Calculated properties

compound, space group, functional, result
Hg2ZnTe3, P-3m1, LAK, N(E) within ~0.2 eV of EF 0.607 states/eV per atom
Ta5Pb, Cmmm, PBEsol, N(E) within ~0.2 eV of EF 0.719 states/eV per atom; Voigt–Reuss–Hill shear modulus 65.48 GPa; E_VRH 176.1 GPa; polycrystalline Poisson's ratio ν (Hill average) 0.344; polycrystalline longitudinal sound velocity 4.066 km/s; shear sound speed (polycrystalline) 1.980 km/s